r2SCAN gives K4As2O7Br2 (C2, #5) a net magnetic moment of 0.0 μB/atom.
vdW-DF3-opt2 predicts that HoPt4Au2Tl (I4/mmm, #139) (remark: 4f moments left out) has a net magnetic moment of 0.0 μB/atom.
r2SCAN+U predicts that Co4U2O9 (P3c1, #158) has a net magnetic moment of 0.0 μB/atom.
r2SCAN gives RhRuO4 (Cmmm, #65) a net magnetic moment of 0.0 μB/atom.
r2SCAN+U predicts that Rb2VCl4 (I4/mmm, #139) has a net magnetic moment of 0.0 μB/atom.
r2SCAN+U gives CoTcO4 (C2/m, #12) a net magnetic moment of 0.0 μB/atom.
r2SCAN+rVV10 predicts that SrHCl (P4/nmm, #129) has a net magnetic moment of 0.0 μB/atom.
r2SCAN predicts that Na2CaAl6 (P-3m1) has a net magnetic moment of 0.0 μB/atom.
PBE predicts that LiMnN (F-43m, #216) has a net magnetic moment of 0.0 μB/atom.
r2SCAN+rVV10 gives Cu6I5Cl (P3m1, #156) a net magnetic moment of 0.0 μB/atom.
r2SCAN gives Zr3Ni2CuAl3 (P-62m) a net magnetic moment of 0.0 μB/atom.
r2SCAN predicts that HfZrNi (Pnma, #62) has a net magnetic moment of 0.0 μB/atom.
r2SCAN predicts that Gd2NiGe2 (C2/m) (remark: the magnetic order is undecided) has a net magnetic moment of 0.0 μB/atom.
r2SCAN predicts that LiPr2S2F3 (Immm) (remark: 4f moments left out) has a net magnetic moment of 0.0 μB/atom.
r2SCAN gives CaHg(CO3)2 (R-3, #148) a net magnetic moment of 0.0 μB/atom.
r2SCAN+rVV10 gives KTaCl6 (P4/n) a net magnetic moment of 0.0 μB/atom.